First-principles data

compound  symmetry  case  functional  remark  result
(101)-oriented alpha-cristobalite SiO2 with a silanol number of 4.9 OH/nm2 (all single silanols)  -  reaction O-AlH2(NMe3)* + H2O → O-AlH(OH)(NMe3)* + H2 (co-reactant's ligand exchange; following O-H* + AlH3(NMe3) → O-AlH2(NMe3)* + H2; the grafted Al is bonded to one O of the surface), lateral cell size 1.63 nm²  HSE06-D3(BJ)//r²SCAN+rVV10  -  lowest unoccupied energy level of the product slab with respect to vacuum, without any gaseous by-product -0.83 eV
a single Ag adatom on bare WC(0001), ending in W  -  -  r²SCAN+rVV10  this method missed its lab check on barriers  lowest-barrier direction's hop activation energy 0.163 eV
freestanding (001)-oriented Hf0.5Zr0.5O2 thin film 6 cation layers thick, cut from the ferroelectric orthorhombic Pca2_1 phase  -  polar axis ∥ c, Hf–Zr alternating planes, 1×2 cell, 2(OH⁻ on +P face + H⁺ on −P face), 2 Nd on Hf and 1 V_O per 53 Å² cell, dopants at the −P surface, in its outermost cation layer  PBEsol on r²SCAN+rVV10 geometries  not checked against measurements  Nd dopant solution energy vs. hexagonal Nd2O3 taken in and monoclinic HfO2 expelled -0.549 eV per Nd
adsorbed C2 on Si/Ti-terminated Ti5Si3(0001)  -  -  rev-vdW-DF2  the program warned about an electronic state; an adsorbed atom has sunk below the surface  Bader charge on the adsorbate (net) -2.61 e; adsorbate-induced work function change, one adsorbate per 1.44 nm² -0.06 eV; upper end of the adsorbate's harmonic vibrational spectrum 752 cm-1
transition state of the gas-phase protolysis Ti(N(CH3)2)2Cl2 + HCl → Ti(N(CH3)2)Cl3 + HN(CH3)2  -  on the S = 0 spin surface  ωB97X-D3(BJ)  -  incipient H–N bond distance 1.34 angstrom; MBO(H···N) for the bond being formed 0.32
ZrSiO4 (zirconium orthosilicate)  I4_1/amd  F on the O site complexed with a vacancy on the O sublattice, charge -1, atom: Zr with 6 O at 2.12 to 2.30 Å and 1 F at 2.28 Å, 2.3 Å from the defect  r²SCAN ΔSCF  such values missed their lab check, which had only other elements  initial-state Zr 3d binding-energy shift with respect to the pristine crystal -0.76 eV
N vacancy in the near-interface region of SiO2 on polar-face GaN  -  0.7 Å into the GaN from interface 2, the N face, (000-1), of GaN against SiO2, total charge +1, reaction: among the atoms of the N vacancy + H2, a step that breaks Ga-H and Si-H and forms Ga-H and Si-H  HSE06 + transition-state theory with a kT/h prefactor  one path at one site in one model; a more direct path may be much lower; the products have a lower arrangement; not checked against measurements  log10(k_rev/s⁻¹) with zero-point energy correction at 125 °C 7.1; log10(k_rev/s⁻¹) with zero-point energy correction at 400 °C 9.7
HfZrO4  Pc  vacancy of O next to interstitial H, on the O site with 1 Hf + 2 Zr neighbours at a mean 2.11 Å, net spin 1 μB at charge -2 and 0 μB at charge -3  r²SCAN  one charge would lose its carrier to a band; such barriers missed their lab check, and real ones can be far lower  E_b,n (classical, CC diagram, q = -2 before capture) 0.31 eV
amorphous InGaZnO4 of low density (5.24 g/cm³)  -  O atom (neighbours Zn at 2.07 Å (which has 4 O), Zn at 2.07 Å (4 O), In at 2.09 Å (4 O), In at 2.21 Å (5 O); 2.73 Å from the defect) at an O vacancy (charge +2; the missing O was bonded to 2 In, 1 Ga and 1 Zn; nearest metals Zn at 1.9 Å, Ga at 2.0 Å, In at 2.3 Å, In at 3.1 Å and In at 3.6 Å), 1 eV broadening, energy scale calibrated to ZnO's measured peak  r²SCAN with a full core hole  not checked against measurements; a learned potential made the glass; includes a lasting rearrangement of the glass  σ_peak (O K-edge absorption, 1st of 4 peaks) 1.03 Mb; X-ray absorption cross-section σ at the 2nd of 4 O K-edge peaks 0.53 Mb; peak absorption cross section σ_peak at the oxygen K edge (3rd peak out of 4) 0.57 Mb; maximum cross-section of the 4th of 4 peaks in the O K-edge absorption spectrum 0.51 Mb
diamond cubic elemental silicon  -  Ga at a substitutional site complexed with Cr in an interstitial position, charge +1, spin 2, about Cs symmetry, nucleus: Si with 4 Si at 2.33 to 2.36 Å, 4.88 Å from the atom with the most spin  r²SCAN on HSE06 geometries  -  site spin magnetisation (Voronoi-cell integration) 0.021 electrons
cubic diamond (carbon)  -  Ge at a substitutional site complexed with H in an interstitial position, charge +1, C1 symmetry, atom: the defect's H, with 2 C as neighbours  r²SCAN  -  single-atom spring constant k_max along the stiffest direction with all other atoms clamped 35.7 eV/Å²; on-site IFC (intermediate axis, other atoms fixed) 6.65 eV/Å²; self-force constant along the softest principal axis with the rest of the lattice frozen 1.00 eV/Å²; harmonic zero-point energy difference (H minus D) 86 meV
reaction 3 MoO2Cl2(g) + 4 N2H4(g) → Mo(s) + 2 MoOCl3(g) + 4 H2(g) + 4 N2(g) + 4 H2O(g)  -  -  CCSD(T) with measured sublimation enthalpies  -  reaction enthalpy at 298 K -4.61 eV
bare rhodium (111) substrate  -  band of the Rh-O stretch of O bonded to C and Rh (one mode per cell) at the reacting site after the step CoCp(CO)2 → Co(C5H5)(CO)* + CO*, A_cell = 1.0 nm²  rev-vdW-DF2  such values missed their lab check in r2SCAN+rVV10; the product may have lower forms  harmonic vibrational wavenumber ν̃ 288 cm-1
amorphous In-Ga-O with In:Ga = 1:2  -  O atom (neighbours Ga at 1.82 Å (which has 3 O), Ga at 1.89 Å (5 O), In at 2.10 Å (6 O); 2.7 Å from the defect) at an O vacancy (charge 0; the missing O was bonded to 3 Ga; nearest metals Ga at 1.4 Å, Ga at 1.6 Å, Ga at 2.3 Å, In at 3.2 Å and In at 3.7 Å), broadening width 1 eV, energies corrected to reproduce the experimental peak in ZnO  r²SCAN with half a core hole  not checked against measurements; a learned potential made the glass; includes a lasting rearrangement of the glass  cross-section at the top of the only O K-edge NEXAFS peak 1.25 Mb
cyclo[CH2CH2CH2CHCH]* → cyclo[CH2CH2CHCHCH]* + H* over Si-terminated HfSi(210) in the b < c < a axis setting  -  -  harmonic transition-state theory on rev-vdW-DF2  this method missed its lab check on barriers  200 °C forward rate constant, log10(k/s⁻¹) 4.7; 300 °C forward rate constant, log10(k/s⁻¹) 6.0; 400 °C forward rate constant, log10(k/s⁻¹) 6.9; common logarithm of the rate constant of the back reaction in s⁻¹ per site, at 300 °C and unit coverages 9.5; log10 of the fraction of gas-phase collisions with the surface that lead to reaction at 300 °C -2.9
amorphous 4:1:1 indium-gallium-zinc oxide  -  nearest metal to an H on metal at an O vacancy holding one H (charge +1)  HSE06 on r²SCAN geometries  such values missed their lab check, which had only other elements; a learned potential made the glass; some sites include a lasting rearrangement of the glass  mean absolute nuclear quadrupole coupling constant C_Q of indium-115 across 14 sites where that atom is indium 235 MHz; ¹¹⁵In nuclear quadrupole coupling constant C_Q (absolute value, minimum over 14 indium sites) 70 MHz; highest absolute value of C_Q(¹¹⁵In) across 14 sites occupied by indium 404 MHz; variability (1 SD) in the magnitude of the ¹¹⁵In QCC (C_Q) across 14 In-occupied sites 100 MHz; ¹¹⁵In NQCC magnitude abs(C_Q), averaged over the 6 sites where it is bonded to 4 O and 1 H 302 MHz; ¹¹⁵In NQCC magnitude abs(C_Q), averaged over the 8 sites where it is bonded to 5 O and 1 H 184 MHz
TaI2* dissociation to TaI* + I* over Al-precovered, Al-terminated Al3Ta(110) (17.2 adatoms/nm²)  -  lateral cell area: 1.4 nm²  harmonic transition-state theory on RPBE//rev-vdW-DF2  the surface itself rearranges; an adsorbed state may be short-lived  200 °C forward rate constant, log10(k/s⁻¹) 10.3; 300 °C forward rate constant, log10(k/s⁻¹) 10.9; 400 °C forward rate constant, log10(k/s⁻¹) 11.3
amorphous In-Ga-O with In:Ga = 3:1  -  In atom (bonded to 5 O at 2.04 to 2.31 Å), defect-free, melt-quenched sample 7  LAK on r²SCAN geometries  such values missed their lab check, which had only other elements; a learned potential made the glass; the sign means little, as η is near 1  indium-115 quadrupolar coupling C_Q -154 MHz
Si0.5Ge0.5(100)-p(2×2) (clean, asymmetric-dimer model)  -  surface Si atom (bonded to 2 Si and Ge, and to Si of the adsorbate; 0.5 Å below the adsorbate-free surface's top heavy atom) beside reacted Si2H6 (split into SiH3 (on Si) and SiH3 (on Ge)), adsorption density 0.82 nm⁻²  HSE06 ΔSCF on r²SCAN+rVV10 geometries  its lab check passed, but had no case like this; one random arrangement of the alloy; other products may be lower  Si 2p3/2 core ionization energy (relative to the vacuum level of the surface with no adsorbate, calibrated using one experimental peak) 104.12 eV; Si 2p3/2 binding energy shift relative to the substrate peak -0.11 eV
AlSb  F-43m  Mg on Al's site at the Sb core of the 30° Shockley partial, Burgers vector 1/6⟨112⟩, line along ⟨110⟩, glide plane (111), core structure: glide set, with its core atoms paired along the line, one defect per 17.5 Å of line  r²SCAN  this method missed its lab check in Si; includes the potential of a charged line, which depends on the cell  segregation energy to the dislocation for charge state -1, sign chosen so that positive means attraction 0.46 eV
pristine NiSi(010) in the Pnma setting with b as the smallest lattice parameter  -  Zr atom (bonded to 4 N, and to Ni and Si of the surface) of intact adsorbed Zr(NEtMe)4, adsorption density 0.44 nm⁻²  r²SCAN ΔSCF on r²SCAN+rVV10 geometries  not checked against measurements; the thin slab distorts; the surface is metastable, as it has a lower form; partly dissociated, with a bond stretched by over 18%; less sure for a transition metal in a compound  core-level Zr 3d5/2 binding-energy shift (relative to Zr bonded to 4 N in gaseous Zr(NEtMe)4, after adding the adsorbate-free surface's work function) 0.27 eV; initial-state part of the Zr 3d5/2 shift (relative to Zr bonded to 4 N in gaseous Zr(NEtMe)4, after adding the adsorbate-free surface's work function) 2.81 eV; final-state (screening) part of the Zr 3d5/2 shift (relative to Zr bonded to 4 N in gaseous Zr(NEtMe)4, after adding the adsorbate-free surface's work function) -2.54 eV
Hf0.5Zr0.5O2:Ba,W (6.25 and 6.25 cat%, respectively) in the monoclinic P21/c phase  -  zero pressure, one Hf14Zr14Ba2W2O64 SQS  r²SCAN+rVV10  -  ECN of Ba 6.6; mean bond length of barium atoms 2.511 angstrom; ECN of Hf 6.2; mean bond length of hafnium atoms 2.108 angstrom; ECN of Zr 6.3; mean bond length of zirconium atoms 2.134 angstrom
cubic cadmium(II) telluride  -  F on the Te site, charge -1, C2v symmetry, atom: the defect's F, with 2 Cd as neighbours  r²SCAN  -  Cd-F-Cd angle 153 degrees
rhombohedral yttrium oxide fluoride  R-3m  Pb on the Y site, each chemical potential set to the energy per atom of the pure element  r²SCAN with HSE06 band edges  not checked against measurements  formation energy with the Fermi level at midgap 7.25 eV; stable charge state q at midgap E_F -1 e